Crystal & System & Method & Remark & Polar soft-mode frequency ω$_{SM}$ along a [cm⁻¹] & Soft phonon frequency for polarization along b [cm⁻¹] & Soft-mode wavenumber along c [cm⁻¹] & Soft-mode dielectric strength normalised to the sum over all polar phonons (E ∥ a) & Proportion of the ionic dielectric response along b arising from the soft phonon & Relative weight of the soft mode in the phonon part of the permittivity (E ∥ c) \\
\hline
anatase polymorph of TiO$_{2}$ with 2 O-site vacancies and substitution of 2 Ti by Ca per 8 formula units & lowest-energy configuration in the search, zero-stress geometry, symmetry P$\bar{1}$, a ≤ b along the parent anatase axes & GGA-PBEsol & the same calculation in r2SCAN+rVV10 missed its lab check; the anatase cell is probably only metastable; the anatase cell is partly reconstructed & 257 & 203 & 299 & 0.10 & 0.13 & 0.11 \\
rutile TiO2 with 2 Y for Ti and 1 O vacancy in 8 formula units & lowest arrangement found, (110) film clamped to the lattice of SnO2, space group Imm2, the ideal rutile cell's axes a ≤ b & LDA & the same calculation in r2SCAN+rVV10 missed its lab check; for one orientation of the dopants; r2SCAN+rVV10 missed a lab check of how strain shifts anatase's soft mode; undoped rutile TiO2 comes out much too soft & 77 & 77 & 84 & 0.15 & 0.15 & 0.22 \\